Computed values

amorphous InGaZnO4 generated with a cooling rate of 270 K/ps, O atom (bonded to 2 In and 2 Zn; 3.83 Å from the defect) at interstitial H (charge -1; as a hydroxyl; nearest metals Zn at 2.4 Å, Zn at 2.4 Å, In at 2.5 Å, Ga at 2.6 Å and In at 2.6 Å); LAK on r2SCAN geometries (remark: such values missed their lab check; a learned potential made the glass; metals trap two of the electrons, and in HSE06 such forms are almost never as stable as charge +1); ¹⁷O NMR quadrupolar coupling parameter C_Q: 2.65 MHz